First-principles data

At the GFN1-xTB (tight binding) level, SnGeSi4 [No. 21] shows an incompressibility of 78 GPa.
At the SCAN level, MoReS3Te [P3m1] (remark: doubtful: it includes the strain energy of another functional's geometry) shows a formation enthalpy of -0.40 eV/atom.